Computed values

Task: estimate the DFT-r2SCAN result for BaTh2NpN5 in Immm.
Answer: nearest neighbours (Np–N) 2.06 Å, nearest neighbours (Th–N) 2.34 Å and nearest neighbours (Ba–N) 3.13 Å

Q: What does DFT-r2SCAN give for monoclinic EuSbO$_4$ in P2$_1$/c, #14?
A: The nearest neighbours (Sb–O) is 1.95 Å and the nearest neighbours (Eu–O) is 2.28 Å.

Task: estimate the r2SCAN+rVV10 result for tetragonal CsLiMgS$_2$ in I$\bar{4}$m2, #119.
Answer: nearest neighbours (Li–S) 2.45 Å, nearest neighbours (Mg–S) 2.45 Å and nearest neighbours (Cs–S) 3.68 Å

Q: What does DFT-r2SCAN give for Sc4IrPd3 in P4/mmm?
A: The nearest neighbours (Sc–Ir) is 2.80 Å and the nearest neighbours (Sc–Pd) is 2.84 Å.

Q: What does DFT-r2SCAN give for monoclinic Sr$_8$Cu$_4$Mn$_6$O$_{15}$S$_4$ in C2/m, #12?
A: The nearest neighbours (Mn–O) is 1.87 Å, the nearest neighbours (Cu–S) is 2.39 Å and the nearest neighbours (Sr–O) is 2.47 Å.

Q: What does DFT-r2SCAN give for Na2ZnB6O11 in C2/c?
A: The nearest neighbours (B–O) is 1.34 Å, the nearest neighbours (Zn–O) is 1.87 Å and the nearest neighbours (Na–O) is 2.39 Å.

Q: What does r2SCAN+U give for PuTiF6 in P-1?
A: The nearest neighbours (Ti–F) is 1.94 Å and the nearest neighbours (Pu–F) is 2.28 Å.

Q: What does r2SCAN+rVV10 give for tetragonal BaMg$_2$Bi$_2$ in I4/mmm, #139?
A: The nearest neighbours (Mg–Bi) is 2.95 Å and the nearest neighbours (Ba–Bi) is 3.79 Å.

Q: What does DFT-r2SCAN give for Sc2Co2Ga3 in C2/m?
A: The nearest neighbours (Co–Ga) is 2.40 Å and the nearest neighbours (Sc–Co) is 2.65 Å.

Q: What does r2SCAN+rVV10 give for rhombohedral Nd$_3$DyS$_6$ in R$\bar{3}$, #148?
A: The nearest neighbours (Dy–S) is 2.68 Å and the nearest neighbours (Nd–S) is 2.79 Å.

Task: estimate the r2SCAN+rVV10 result for Al2GeTe in I-42d.
Answer: nearest neighbours (Al–Ge) 2.44 Å and nearest neighbours (Al–Te) 2.74 Å

Q: What does DFT-r2SCAN give for Mg3Ag in P63cm?
A: The nearest neighbours (Mg–Ag) is 2.76 Å.

Task: estimate the DFT-r2SCAN result for tetragonal Sc$_5$Pt$_2$Sb in I4/mcm, #140.
Answer: nearest neighbours (Sc–Pt) 2.78 Å and nearest neighbours (Sc–Sb) 3.07 Å

Task: estimate the DFT-r2SCAN result for KAm(SO4)2 in P-1.
Answer: nearest neighbours (S–O) 1.46 Å, nearest neighbours (Am–O) 2.41 Å and nearest neighbours (K–O) 2.68 Å

Task: estimate the DFT-r2SCAN result for tetragonal NbMn$_2$Pd$_9$ in P4/mmm, #123.
Answer: nearest neighbours (Mn–Pd) 2.73 Å, nearest neighbours (Nb–Pd) 2.75 Å and nearest neighbours (Pd–Pd) 2.75 Å

Q: What does DFT-r2SCAN give for rhombohedral YZr$_4$S$_8$ in R$\bar{3}$m, #166?
A: The nearest neighbours (Zr–S) is 2.56 Å and the nearest neighbours (Y–S) is 2.71 Å.

Task: estimate the DFT-r2SCAN result for tetragonal Sc$_4$MgZn$_5$ in P4/mmm, #123.
Answer: nearest neighbours (Mg–Zn) 2.86 Å and nearest neighbours (Sc–Zn) 2.86 Å

Task: estimate the DFT-r2SCAN result for monoclinic Co$_2$GeAs in P2$_1$/c, #14.
Answer: nearest neighbours (Co–As) 2.29 Å and nearest neighbours (Co–Ge) 2.31 Å

Q: What does DFT-r2SCAN give for Ca2Rh2Ga3 in C2/m?
A: The nearest neighbours (Rh–Ga) is 2.49 Å and the nearest neighbours (Ca–Rh) is 2.89 Å.

Q: What does DFT-r2SCAN give for orthorhombic Mg$_5$NiPt$_6$ in Immm, #71?
A: The nearest neighbours (Mg–Pt) is 2.65 Å and the nearest neighbours (Ni–Pt) is 2.68 Å.

Task: estimate the DFT-r2SCAN result for tetragonal Pd$_7$SnAs$_2$ in I4/mmm, #139.
Answer: nearest neighbours (Pd–As) 2.50 Å, nearest neighbours (Pd–Pd) 2.85 Å and nearest neighbours (Pd–Sn) 2.85 Å

Q: What does DFT-r2SCAN give for tetragonal TaNb$_2$Ru in P4/mmm, #123?
A: The nearest neighbours (Nb–Ru) is 2.77 Å and the nearest neighbours (Ta–Nb) is 2.82 Å.

Task: estimate the r2SCAN+U+rVV10 result for triclinic Mo(SO$_4$)$_2$ in P$\bar{1}$, #2.
Answer: nearest neighbours (S–O) 1.42 Å and nearest neighbours (Mo–O) 2.01 Å

Q: What does r2SCAN+rVV10 give for C8H14O12Zn in P-1?
A: The nearest neighbours (H–O) is 0.97 Å, the nearest neighbours (H–C) is 1.09 Å, the nearest neighbours (C–O) is 1.24 Å and the nearest neighbours (Zn–O) is 2.04 Å.

Task: estimate the r2SCAN+rVV10 result for orthorhombic BeIBr in Ima2, #46.
Answer: nearest neighbours (Be–Br) 2.19 Å and nearest neighbours (Be–I) 2.42 Å

Task: estimate the r2SCAN+rVV10 result for trigonal TlAgCeBr$_6$ in P$\bar{3}$1c, #163.
Answer: nearest neighbours (Ce–Br) 2.80 Å, nearest neighbours (Ag–Br) 2.84 Å and nearest neighbours (Tl–Br) 3.21 Å

Task: estimate the r2SCAN+rVV10 result for orthorhombic Tl$_4$Se$_2$S in Cmcm, #63.
Answer: nearest neighbours (Tl–S) 2.62 Å and nearest neighbours (Tl–Se) 2.68 Å

Q: What does r2SCAN+U give for triclinic MnV(PO$_4$)$_2$F$_2$ in P$\bar{1}$, #2?
A: The nearest neighbours (P–O) is 1.52 Å, the nearest neighbours (V–F) is 1.82 Å and the nearest neighbours (Mn–O) is 1.90 Å.

Q: What does DFT-r2SCAN give for rhombohedral MnFe$_3$Si$_4$ in R3, #146?
A: The nearest neighbours (Fe–Si) is 2.25 Å and the nearest neighbours (Mn–Si) is 2.35 Å.

Q: What does DFT-r2SCAN give for rhombohedral Ca$_2$Mg$_3$Rh in R$\bar{3}$m, #166?
A: The nearest neighbours (Mg–Rh) is 2.87 Å and the nearest neighbours (Ca–Mg) is 3.31 Å.

Q: What does r2SCAN+rVV10 give for orthorhombic Sr$_2$Pd$_3$Bi$_5$ in Cmc2$_1$, #36?
A: The nearest neighbours (Pd–Bi) is 2.76 Å, the nearest neighbours (Sr–Pd) is 3.11 Å and the nearest neighbours (Sr–Bi) is 3.36 Å.

Task: estimate the DFT-r2SCAN result for tetragonal RuPtGa$_2$ in P4/mmm, #123.
Answer: nearest neighbours (Pt–Ga) 2.63 Å and nearest neighbours (Ru–Ga) 2.63 Å